First-principles data

When Bi3SbTe6 in Pm is calculated with PBE+D3(BJ), the a is 7.551 Å, the cell length b is 4.355 Å, the lattice constant c is 10.39 Å, the mass per unit volume is 7.581 g/cc, the average nearest-neighbor distance ⟨d_NN⟩ is 3.066 Å and the β (conventional cell) is 104.0 °.

When Cs2MgH2F2 in I4/mmm, #139 (+3% uniaxial deformation along [001]) is calculated with DFT (PBEsol), the a is 4.194 Å, the lattice constant c is 15.06 Å, the mass per unit volume is 4.139 g/cc, the average nearest-neighbor distance ⟨d_NN⟩ is 2.292 Å, the minimum distance from Mg to its nearest neighbors is 1.967 Å and the longest Mg bond length in the first coordination shell is 2.097 Å.

We ran DFT (PBE) on Al4N3F3 in C2, #5 and found that its a is 9.478 Å, its cell length b is 4.636 Å, its lattice constant c is 5.262 Å, its mass per unit volume is 3.442 g/cc, its average nearest-neighbor distance ⟨d_NN⟩ is 1.886 Å and its β (conventional cell) is 120.3 °.

When Ga4AsSb3 in P-4m2, #115 is calculated with DFT (PBE), the a is 4.324 Å, the lattice constant c is 12.18 Å, the mass per unit volume is 5.244 g/cc and the average nearest-neighbor distance ⟨d_NN⟩ is 2.630 Å.

When BaSrTi2O6 in I4mm, #107 is calculated with DFT (PBEsol), the a is 5.567 Å, the lattice constant c is 7.941 Å, the mass per unit volume is 5.622 g/cc and the average nearest-neighbor distance ⟨d_NN⟩ is 2.088 Å.

We ran DFT (PBE) on DyNiSn4 in Cmmm, #65 and found that its a is 4.409 Å, its cell length b is 28.64 Å and its lattice constant c is 4.484 Å.

When Zr3CN2 in C2/m, #12 (+1% uniaxial deformation along [100]) is calculated with DFT (PBE), the a is 17.18 Å, the cell length b is 3.271 Å, the lattice constant c is 5.666 Å, the mass per unit volume is 6.946 g/cc, the average nearest-neighbor distance ⟨d_NN⟩ is 2.304 Å and the minimum distance from C to its nearest neighbors is 2.292 Å.

We ran DFT (PBEsol) on Zn2SeTe in P3m1, #156 ((11-20) in-plane biaxial strain of -0.5%) and found that its a is 4.116 Å, its lattice constant c is 6.749 Å, its mass per unit volume is 5.632 g/cc, its average nearest-neighbor distance ⟨d_NN⟩ is 2.481 Å, its minimum distance from Zn to its nearest neighbors is 2.432 Å and its longest Zn bond length in the first coordination shell is 2.616 Å.

We ran DFT (PBEsol) on SnSi2O6 in C2, #5 ((100) in-plane biaxial strain of -2.4%) and found that its a is 9.375 Å, its cell length b is 4.754 Å, its lattice constant c is 5.550 Å, its mass per unit volume is 3.637 g/cc, its average nearest-neighbor distance ⟨d_NN⟩ is 1.660 Å and its minimum distance from O to its nearest neighbors is 1.620 Å.

We ran rev-vdW-DF2 on TaReSe4 in P-6m2, #187 and found that its a is 3.418 Å, its lattice constant c is 12.51 Å, its mass per unit volume is 8.966 g/cc and its average nearest-neighbor distance ⟨d_NN⟩ is 2.564 Å.

When WMoS4 in P-3m1, #164 ((0001) in-plane biaxial strain of +0.5%) is calculated with PBE+D3(BJ), the a is 3.166 Å, the lattice constant c is 24.15 Å, the mass per unit volume is 6.462 g/cc, the average nearest-neighbor distance ⟨d_NN⟩ is 2.407 Å, the minimum distance from W to its nearest neighbors is 2.410 Å and the longest W bond length in the first coordination shell is 2.410 Å.

When Ti2Nb2Co5Ni in P4/mmm, #123 is calculated with DFT (PBE), the a is 3.049 Å, the lattice constant c is 14.24 Å, the mass per unit volume is 7.965 g/cc, the average nearest-neighbor distance ⟨d_NN⟩ is 2.556 Å, the minimum distance from Nb to its nearest neighbors is 2.545 Å and the longest Nb bond length in the first coordination shell is 2.686 Å.